First-principles data

IGZO (P2/m, No. 10), indium–oxygen divacancy, Ga and Zn ordered in rows, charge -1, on the O site with 1 Zn at 1.98 Å and 3 In at 2.15 to 2.17 Å and the In site with 6 O at 2.15 to 2.21 Å, atom: O with 1 Zn at 1.88 Å and 2 In at 2.06 Å, 2.4 Å from the defect by HSE06 ΔSCF on r²SCAN geometries (remark: such values missed their lab check) => O 1s binding energy shift with respect to the corresponding site in the pristine bulk -1.46 eV, O 1s BE shift referenced to the mean over O sites in the pristine host -1.70 eV
gas-phase ion-pair formation e⁻ + InMe2(GeH3) → InMe(GeH3)⁺ + CH3⁻ + e⁻ by PBE0-D3(BJ)//ωB97X-D3(BJ) (remark: not checked against measurements) => thermochemical onset at 0 K 8.56 eV
oxygen vacancy in TaN(001)/a-Al2O3/TaN(001) stack with oxygen content raised by 4.8 atoms per nm², 2.0 Å from the outermost atomic plane of the electrode at interface 2, coordinated by 1 Al and 1 Ta, 8.0×10¹³ cm⁻² by DFT-r2SCAN (remark: one site in one model; only metastable here) => electron transfer to the electrode from the defect (QTAIM/Bader), number of electrons 0.67, shortest cross-vacancy distance d_Al–Ta 3.44 Å
Mo(110) with adsorbed HCO by rev-vdW-DF2 => shortest C–Mo bond length between adsorbate and surface 2.13 Å, shortest O–Mo bond length between adsorbate and surface 2.06 Å, intra-adsorbate C–H bond length 1.10 Å, intra-adsorbate C–O bond length 1.43 Å
gas-phase reaction Mg(NiPr2)2 → Mg(NHiPr)(NiPr2) + propene by r²SCAN-D4//PBE0-D3(BJ) (remark: not checked against measurements) => molar enthalpy of reaction, Δ_rH_m, at 298 K 80.5 kJ/mol
rutile GeO2 (P42/mnm), As on Ge's site, in its lowest form at each charge by DFT-HSE06 (remark: not checked against measurements) => formation energy change ΔE_form at the VBM for defect charge +1 and a -1.5% hydrostatic change in cell volume -18 meV, formation energy change ΔE_form at the VBM for defect charge +1 and a +1.5% hydrostatic change in cell volume 14 meV, strain-induced shift in formation energy under -2% in-plane biaxial strain on (001), q = +1, E_F = E_VBM -30 meV, strain-induced shift in formation energy under +2% in-plane biaxial strain on (001), q = +1, E_F = E_VBM -29 meV, ΔE^f (q = +1, E_F = E_v, σ ∥ [100], ε = -1%) -7 meV, ΔE^f (q = +1, E_F = E_v, σ ∥ [100], ε = +1%) -6 meV
single V atom on freestanding pristine monolayer 1T-PtS2 by RPBE on r²SCAN+rVV10 geometries (remark: not checked against measurements) => penetration barrier through the sheet from the landing site 1.88 eV
methylated a-SiO2 slab modeling SiOCH, bearing 2.8 Si-CH3 groups and 1.4 OH groups per nm², tetrakis(dimethylamido)zirconium adsorbed, surface cell area 1.45 nm² by transition-state theory on ωB97M-V//r²SCAN+rVV10 (remark: not checked against measurements; one patch of a glass that a learned potential made; the slab may have a lower form) => Arrhenius E_des for intact molecular desorption at 250 °C 1.24 eV, decadic logarithm of the molecular desorption rate constant in s⁻¹ at 150 °C 7.5, decadic logarithm of the molecular desorption rate constant in s⁻¹ at 250 °C 10.4, decadic logarithm of the molecular desorption rate constant in s⁻¹ at 350 °C 12.3
polar orthorhombic (Pca21) Hf0.5Zr0.5O2 with Er on 6.25% of the cation sites and compensating vacancies on 1.56% of the O sites, (001) film at 0% biaxial strain, one quasi-random Hf15Zr15Er2O63 cell by DFT (LDA) (remark: not checked against measurements) => lattice parameter a 5.206 Å, cell length b 5.011 Å, cell parameter c 5.041 Å
gaseous CF2CFCF2, name: pentafluoroallyl radical by r²SCAN-D4//ωB97X-D3(BJ) (remark: this method's mean absolute error is over its lab check's limit) => adiabatic electron affinity 1.18 eV
bare amorphous HfO2, reaction BuSH → SBu* + H* (by S-H scission; BuSH = butanethiol), 1.19 nm² cell, gas at 10 Pa by transition-state theory on optB88-vdW//r²SCAN+rVV10 (remark: r2SCAN+rVV10 missed its lab check on sticking probabilities; no saddle was found; one patch of a glass that a learned potential made; the product can fall back, so it assumes a further step that takes 1 s) => log₁₀ of the net reaction rate per surface site (s⁻¹) at 150 °C, side reactions ignored 4.4, log₁₀ of the net reaction rate per surface site (s⁻¹) at 250 °C, side reactions ignored 4.3, log₁₀ of the net reaction rate per surface site (s⁻¹) at 350 °C, side reactions ignored 2.2, log₁₀ of the net reaction rate per surface site (s⁻¹) at 450 °C, side reactions ignored 0.0
bare Ru(0001), reaction HfCl4 → HfCl3* + Cl* at a full inhibitor layer of acetylacetone (enol) (bound by Hacac → C5H7O2* + ½ H2; 2.5 per nm²), less one molecule per cell,, 1.57 nm² cell, gas at 10 Pa by transition-state theory on r²SCAN+rVV10 (remark: not checked against measurements; with estimated vibrations) => log₁₀ of the net reaction rate per surface site (s⁻¹) at 150 °C, side reactions ignored 4.2, log₁₀ of the net reaction rate per surface site (s⁻¹) at 250 °C, side reactions ignored 4.1, log₁₀ of the net reaction rate per surface site (s⁻¹) at 350 °C, side reactions ignored 4.1
tungsten (Im-3m, No. 229), I–vacancy complex, I coordination: 14 W, incl. E_f(vacancy), I source: HI, H2 released by RPBE on rescaled r²SCAN geometries (remark: not checked against measurements) => solution energy E_sol excluding zero-point energy 5.23 eV, impurity solution energy after r2SCAN zero-point correction 5.25 eV
YAu2 (I4/mmm) by DFT-PBEsol => lattice parameter a 3.681 Å, cell parameter along the c axis 8.944 Å; vs observed: a = 3.691, c = 8.959 Å (MoSi2 type)
a-Ta2O5 (4.7 OH nm⁻²) with adsorbed Mo(CO)5 formed from Mo(CO)6 by release of CO, H2 adsorbed, surface cell area 1.27 nm² by transition-state theory on optB88-vdW//r²SCAN+rVV10 (remark: not checked against measurements; one patch of a glass that a learned potential made; the slab has a lower form) => Arrhenius E_des for intact molecular desorption at 250 °C 0.07 eV, decadic logarithm of the molecular desorption rate constant in s⁻¹ at 150 °C 11.8, decadic logarithm of the molecular desorption rate constant in s⁻¹ at 250 °C 12.0, decadic logarithm of the molecular desorption rate constant in s⁻¹ at 350 °C 12.1, decadic logarithm of the molecular desorption rate constant in s⁻¹ at 450 °C 12.1
gas-phase dissociative electron attachment e⁻ + RhMe(CO)2 → Rh(CO)2 + CH3⁻ by B2GP-PLYP-D3(BJ)//ωB97X-D3(BJ) (remark: not checked against measurements) => thermochemical onset at 0 K 2.33 eV